First-principles data

r²SCAN+rVV10 gives the reaction Mg (adatom) + Ga (top layer) → Mg (top layer) + Ga (adatom) (incorporation of an adatom) on clean GaP(110) surface (surface supercell of 1.25 nm²) a mean length of the Mg atom's bonds to the host (as an adatom) of 2.79 Å and a mean length of the Mg atom's bonds to the host (in the top layer) of 2.49 Å.